Q: What does r2SCAN ΔSCF on r2SCAN+rVV10 geometries give for a Zn atom (bonded to 2 C, and to O and 2 Zn of the surface) of intact adsorbed ZnEt2 on hydroxylated wurtzite ZnO(0001), with 5.6 bridging OH per nm² (coverage 0.92 per nm²) (remark: not checked against measurements; the slab has an unscreened polarization field; at best metastable, as a reacted form is lower; a bond of the surface opens)?
A: The Zn 2p3/2 binding-energy shift from the gas-phase ZnEt2 reference (Zn bonded to 2 C) is -3.23 eV, the initial-state part of the Zn 2p3/2 shift (relative to Zn bonded to 2 C in gaseous ZnEt2) is -1.71 eV and the final-state (screening) part of the Zn 2p3/2 shift (relative to Zn bonded to 2 C in gaseous ZnEt2) is -1.52 eV.

Q: What does RPBE ΔSCF on r2SCAN+rVV10 geometries give for a Zn atom (in C2H5Zn; bonded to C, and to 2 Ti of the surface) of the adsorbed product of the step ZnEt2 → ZnEt* + Et* on pristine TiN (100) facet (coverage 0.86 × 10¹⁴ cm⁻²) (remark: not checked against measurements; the product may have lower forms)?
A: The work-function-corrected Zn 2p3/2 core-level shift relative to Zn bonded to 2 C in gaseous ZnEt2 (adsorbate-free surface Φ added) is -4.29 eV.